DFT results

When ZrCoGa (No. 189) is calculated with DFT-r2SCAN, the volume is 15.5 Å³/atom.
We ran DFT-HSE06 on CdZnTe2 (No. 122) and found that its computed least direct gap is 1.81 eV.